{"formula": "epsilon-Cu₃Sn", "sg": "Pmmn, #59", "case": "Ti at infinite dilution", "xc": "r2SCAN", "remark": "it replaces Cu; with a chemical potential of 0.0 eV for the replaced atom", "heat of solution from its element [eV]": -0.03}
{"formula": "Cu2Sb-type MnAlGe", "sg": "P4/nmm, #129", "case": "dilute B_Ge defect", "xc": "r2SCAN", "remark": "with a chemical potential of 0.0 eV for the replaced atom", "heat of solution from its element [eV]": 0.97}
{"formula": "FeB-type TiSi", "sg": "Pnma", "case": "dilute P solute", "xc": "r2SCAN", "remark": "it replaces Si; with a chemical potential of -0.59 eV for the replaced atom", "heat of solution from its element [eV]": -1.12}
{"formula": "Ti₃Te₄", "sg": "C2/m, #12", "case": "Cu at infinite dilution", "xc": "r2SCAN+rVV10", "remark": "it replaces Ti; with a chemical potential of -0.99 eV for the replaced atom", "heat of solution from its element [eV]": 0.51}
{"formula": "Sc₅Ge₄", "sg": "Pnma, #62", "case": "dilute B_Ge defect", "xc": "r2SCAN", "remark": "with a chemical potential of -0.87 eV for the replaced atom", "heat of solution from its element [eV]": 0.98}
{"formula": "D019 Mn₃Ga", "case": "S at infinite dilution", "xc": "r2SCAN", "remark": "it replaces Mn; with a chemical potential of -0.08 eV for the replaced atom", "heat of solution from its element [eV]": -0.23}
{"formula": "YMoC₂", "sg": "Pnma, #62", "case": "Se at infinite dilution", "xc": "r2SCAN", "remark": "it replaces C; with a chemical potential of 0.0 eV for the replaced atom", "heat of solution from its element [eV]": 0.12}
{"formula": "stannite Cu₂ZnGeTe₄", "case": "Se at infinite dilution", "xc": "r2SCAN+rVV10", "remark": "it replaces Te; with a chemical potential of -0.14 eV for the replaced atom", "heat of solution from its element [eV]": -0.44}